Formula & Space group & Theory & Average volume per atom [Å^3/atom] \\
\hline
AlGaAs2 & Pmn21 & PET-MAD-S 1.6+D3(BJ) (machine-learned potential) & 22.5 \\